Task: estimate the PBEsol result for interstitial F in a stack of orthorhombic Hf0.5Zr0.5O2 between TiN(111) electrodes with 5.6 more O per nm² (1.6 Å inside the electrode from interface 1, 6.3×10¹³ per cm²) (remark: one site in one model; the defect moves or rebonds away from this site).
Answer: net atomic charge of F from Bader analysis -0.85 e

Task: estimate the r²SCAN result for fluorine incorporated on the oxygen sublattice in hafnium(IV) oxide [Pca2_1] (Wyckoff 4a site, coordinated by 3 Hf and 1 O, mean neighbour distance 2.21 Å).
Answer: Q_Bader(F), q = +1 -0.82 e and Q_Bader(F), q = -1 -0.82 e